Computed values

Task: estimate the HSE03 result for Cu substituting for Mg in Mg3Pd2AuGa3 in P-62m (1 in 9).
Answer: DOS within ~0.4 eV of EF 0.284 states/eV per atom

Task: estimate the DFT-HSE06 result for a (101̄0)-oriented Os₂U surface in P6₃/mmc (d_slab = 4.7 Å).
Answer: theoretical band gap 0.00 eV

Task: estimate the HSEsol result for a (101̄1)-oriented Li₂TeF₆ surface in P3̄1m (d_slab = 9.6 Å) (remark: doubtful: it includes the strain energy of another functional's geometry).
Answer: surface formation energy 0.19 J/m2

Q: What does HSE06+D3(BJ) give for a two-dimensional crystal of TiHf₃Te₈ in R3̄m (1-layer)?
A: The electron work function is 4.81 eV.